Simulation summary

| Compound | Space group | System | Theory | Remark | Result |
|---|---|---|---|---|---|
| isolated Pd adatom at a close-packed step edge of Ag(100) | - | - | RPBE | - | step attachment energy at the ascending step edge, relative to the terrace (negative if bound to the step) -0.247 eV |
| one additional Cl atom incorporated in an amorphous Ta₅₀C₂₅N₂₅ matrix | - | averaged over supercells, no ZPE correction | r²SCAN | not checked against measurements; a site's energy may be too low, if the glass itself settled; a most stable site has a host atom moved to another place, and a lower one may have been missed; the glass itself settled at a site, which makes this unsure; a learned potential made the glass | solution energy Es per dissolved atom at the energetically preferred site, from Cl₂ gas -0.67 eV |
| Be-substituted GaAlAs₂ (P-4m2, 3.12% of Ga atoms replaced, dopant density 3.4×10²⁰ cm⁻³) | - | chemically ordered alloy, periodic neutral impurities, r2SCAN lattice of the undoped host, spin-orbit coupling neglected | r²SCAN | not checked against measurements | root-mean-square matrix element for hole scattering by dopants, multiplied by the cell volume, at wavevector transfer 0.48 Å⁻¹ and 0.17 eV from the band edge 23 eV Å³ |
| orthorhombic (Pca2_1) ZrO₂(111) ferroelectric capacitor with Ru(0001) electrodes at zero bias | - | 6 cation planes thick, hcp Ru strained to fit the film, abrupt single-domain model, polarization counted from cubic fluorite, with 1/2 O added and 1/2 H added for each outermost cation at its top interface, polarized toward the top interface | TASK on r2SCAN+rVV10 geometries | not checked against measurements | n-type Schottky barrier shift at the top interface with respect to the stoichiometric case 0.53 eV |
| diamond cubic Si | - | Cᵢ–Sn_Si center, charge -1, Cs symmetry, local vibrational mode: the 2nd highest of 4 found about its light atoms | RPBE at r2SCAN's lattice | the defect has a further local mode, which wasn't calculated | ω_harm (64-site cell, 1 k-point) 826 cm⁻¹ |
| H-terminated Ge(100)-(2×1) (one H per dimer atom) | - | etch step (*Ge)2(*GeH)Ge(OH) + H2O(g) + NH3(g) → (*Ge)(*GeH)Ge(OH)2 + *GeH + NH3(g) (H2O breaking the Ge-Ge back bond, with NH3 as the proton's relay), 1.28 nm² surface cell | transition-state theory on RPBE//r2SCAN+rVV10 | r2SCAN+rVV10 missed its lab check on barriers; a barrierless path may exist | base-10 logarithm of the first-order rate constant in s⁻¹ for reaction of the adsorbed reactant at 25 °C -20.1 |
| non-crystalline In–Ga–Zn oxide with [In]:[Ga]:[Zn] = 1:4:1 | - | O atom (bonded to 1 In and 2 Ga; 2.85 Å from the defect) at interstitial H (charge -1; as a hydroxyl; nearest metals Ga at 2.4 Å, Zn at 2.5 Å, Ga at 2.8 Å, In at 2.8 Å and Zn at 3.0 Å) | HSE06 on r2SCAN geometries | such values missed their lab check; a learned potential made the glass; metals trap two of the electrons, and in HSE06 such forms are almost never as stable as charge +1 | ¹⁷O C_Q 5.90 MHz |
| AlAs | F-43m | S on As's site at the Al core of the 30° Shockley partial, Burgers vector 1/6⟨112⟩, line along ⟨110⟩, glide plane (111), core structure: glide set, with its core atoms paired along the line, one defect per 16.1 Å of line | HSE06 on r2SCAN geometries | the same calculation in r2SCAN missed its lab check in Si; includes the potential of a charged line, which depends on the cell | defect–dislocation binding energy at EF = EV + 0.86 eV, positive for attraction 0.54 eV; defect–dislocation binding energy at EF = EV + 1.83 eV, positive for attraction 0.54 eV |
| amorphous In-Ga oxide (In:Ga = 1:5) | - | O atom (bonded to 3 Ga; 3.65 Å from the defect) at interstitial H (charge +1; as a hydroxyl; nearest metals Ga at 2.4 Å, Ga at 2.5 Å, In at 2.5 Å, Ga at 2.7 Å and Ga at 3.3 Å) | HSE06 on r2SCAN geometries | such values missed their lab check; a learned potential made the glass | ¹⁷O C_Q 5.15 MHz |
| shorted thin-film capacitor of wurtzite-structured Al₀.₆₇Sc₀.₃₃N(0001) with Ti-terminated TiN(111) as top and bottom electrodes | - | 8 cation planes thick, ordered alloy with zigzag chains of the rarer cation, rock-salt TiN strained to fit the film, abrupt single-domain model, with Ru in place of the metal of the electrode's first plane at its top interface, at the bottom electrode | RPBE on r2SCAN+rVV10 geometries | the same calculation in r2SCAN+rVV10 missed its lab check; the electrode is strained by up to 5.6%; an electrode reconstructed; includes any change in the interface's bonding | electron barrier with polarization pointing away from the electrode minus that with it pointing toward the electrode -0.92 eV |
| bilayer of WSiGeN4 (N-Ge-N-W-N-Si-N from the bottom) on MoSi2N4 in AbBcBbA BcCaCcB stacking | - | atomic planes listed from the bottom, A/B/C for anions, layers strained to share one in-plane unit cell | rev-vdW-DF2 | not checked against measurements | VBM relative to the vacuum level above -4.804 eV; E_CBM − E_vac (top side) -3.396 eV |
| a-HfO₂ with 6.7 OH nm⁻² | - | recoil ejection of O from the surface, single trajectory, O bonded to 3 Hf atoms of the slab and 3.17 Å lower than the highest atom, given 12.65 eV of kinetic energy along the outward normal, 1.19 nm² supercell, T = 0 K | r2SCAN molecular dynamics | a learned potential made the glass | F_restoring on O at t = 43.98 fs 0.61 eV/Å; F_restoring on O at t = 52.97 fs 0.48 eV/Å; F_restoring on O at t = 61.97 fs 0.36 eV/Å; F_restoring on O at t = 72.47 fs 0.25 eV/Å; F_restoring on O at t = 82.97 fs 0.24 eV/Å |
| HfZrO₄ | Pc, no. 7 | V_Hf defect, spin magnetic moments of 1 and 0 μB in charge states -3 and -4, respectively | r²SCAN | one charge is never the lowest (negative U); such values missed their lab check | energy released on relaxing charge state -3 from the equilibrium geometry of charge state -4 to its own 0.79 eV; Huang–Rhys factor in charge state -3, starting from the geometry of charge state -4 21; effective mode energy in charge state -3, one-dimensional -3/-4 configuration coordinate 29 meV; energy released on relaxing charge state -4 from the equilibrium geometry of charge state -3 to its own 1.56 eV; Huang–Rhys factor in charge state -4, starting from the geometry of charge state -3 43; effective mode energy in charge state -4, one-dimensional -3/-4 configuration coordinate 32 meV |
| the aqueous cleavage of the Si-N bond of Si(NH2)2(OH)-N(SiH3)2 (a cluster model of silicon nitride) by HF2⁻ with NH4⁺ | - | 3 further explicit waters, etchant at 1 mol/L, its parts already together, associative path | ωB97M-V/SMD//B3LYP-D4 | this method missed its lab check | relative Gibbs energy of the pre-reactive complex (25 °C, separated reactants as zero) 7.8 kJ/mol; G(TS1) − G(separated reactants) for Si–F formation at 25 °C 32.1 kJ/mol; ΔG for forming the first intermediate, an adduct, from the separate reactants at 25 °C -24.2 kJ/mol; ΔG(separated reactants → TS2) at 25 °C with 2 H transfers in TS2 24.5 kJ/mol; Gibbs free energy change from the separated reactants to the second intermediate, an adduct, at 25 °C -21.1 kJ/mol; TS3 free energy referenced to the free reactants (Si-F bond making, 25 °C) 17.8 kJ/mol |
| zinc-blende GaP | F-43m | N on P's site next to O on P's site, charge -1, C1 symmetry, local vibrational mode: the highest of 5 | HSE06 at r2SCAN's lattice | the cell may be too small | ω_harm (64-site cell, 1 k-point) 542 cm⁻¹ |
| Mo₂C | Pbcn, no. 60 | Oᵢ defect, another low-energy site, O with 6 Mo and 2 C neighbors, 2.04 Å from the nearest ideal Mo lattice position | r2SCAN+rVV10 on rescaled r2SCAN geometries | not checked against measurements; the lowest interstitial has a host atom off its site, which may take a high barrier to reach | ΔE vs. r2SCAN ground-state site (O coordinated by 4 Mo, off-site host C), excl. ZPE 0.09 eV |
| the aqueous cleavage of the Si-O bond of Si(CH3)(OH)2-OSiH3 (a cluster model of a low-k organosilicate) by water | - | 2 further explicit waters, in pure water, associative path | ωB97M-V/SMD//B3LYP-D4 | this method missed its lab check | product complex (PC) electronic energy relative to infinitely separated reactants -28.7 kJ/mol |
| the reaction Ru(CO)4* → Ru(CO)3* + CO* on Ru(0001) precovered with 9.8 H per nm² | - | 1.02 nm² cell | rev-vdW-DF2 | - | dTS(Ru-O), breaking bond 2.99 Å; imaginary frequency of the transition state (magnitude, rigid slab) 19 cm⁻¹; net atomic Bader charges summed over the adsorbate in the transition state -0.53 e; ZPE(TS) − ZPE(reactant state) -0.02 eV |
| CH3 adsorbed on Ir(111) precovered with 3.1 acac per nm² | - | 1.61 nm² cell, acac: acetylacetonate | rev-vdW-DF2 | this method missed its lab check on clean surfaces; the layer rearranges into a higher form than its reference, and a lower one may exist; the layer has a lower arrangement that the search missed; the search may have missed a lower arrangement of the layer | adsorption energy E_ads (negative = bound) -1.73 eV |
| normal spinel MgAl₂O₄ | - | Er_Mg defect, at the chemical-potential limit giving the lowest formation energy, Δμ(Er) = -1.71 eV, Δμ(Mg) = -0.73 eV (elemental references) | r2SCAN with HSE06 band edges | the guest's 4f shell is frozen; not checked against measurements | defect formation energy at the valence band maximum (q = +1) -3.13 eV; defect formation energy at the valence band maximum (q = -1) 11.63 eV; ΔHf (EF = E_VBM + Eg/2) 0.47 eV |
| aqueous-phase F⁻ attack that cleaves the Si–N bond of the SiN_x model cluster Si(OH)₃-NHSiH₃ | - | associative pathway, 2 additional explicit waters, etchant concentration 1 mol/L | PBE0-D3(BJ)/SMD//B3LYP-D4 | this method missed its lab check | relative Gibbs energy of the pre-reactive complex (25 °C, separated reactants as zero) -3.8 kJ/mol; G(TS1) − G(separated reactants) for Si–F formation at 25 °C 20.9 kJ/mol; ΔG for forming the first intermediate, an adduct, from the separate reactants at 25 °C 16.1 kJ/mol; Gibbs free energy change from the isolated reactants to the second transition state (hydrogen transfer) at 25 °C 46.4 kJ/mol; Gibbs free energy change from the separated reactants to the second intermediate, an adduct, at 25 °C 50.2 kJ/mol; free energy of adduct intermediate IM3 with respect to the isolated reactants at 25 °C 38.3 kJ/mol |
| Al2O3 on GaN(0001) | - | O atom (bonded to 2 Al at 1.80 to 1.87 Å and 1 Ga at 1.84 Å; 2.9 Å from the defect's centre; 0.7 Å into the amorphous Al2O3 from the interface at the Ga face (0001) of GaN) at an O vacancy with added 2 H (charge 0; 0.7 Å into the amorphous Al2O3 from the interface at the Ga face (0001) of GaN) in a stack | r2SCAN ΔSCF on HSE06 geometries | atoms' shifts narrowly missed their lab check; one small model of the interface; the glass has partly ordered | defect-induced shift in the O 1s binding energy of the same atom 0.06 eV |
| additional boron atom in the amorphous TiSi matrix | - | inserted into the largest voids, then relaxed, average over sites | r²SCAN | a learned potential made the glass | B Bader charge in the transition state for the lowest-barrier migration hop -1.71 e; volume of the Bader basin of B at the easiest hop's saddle 13.4 Å³; atomic magnetic moment of B at the saddle of the minimum-barrier hop 0 μB; dNN(B) at the saddle point of the lowest-barrier hop 2.07 Å |
| BP (F-43m) with Te on 3.12% of the P sites (1.3×10²¹ cm⁻³) | - | periodic array of neutral dopants, at the undoped r2SCAN lattice, no spin-orbit coupling | TASK on r2SCAN geometries | not checked against measurements | ratio of free-electron concentration to dopant concentration 1 |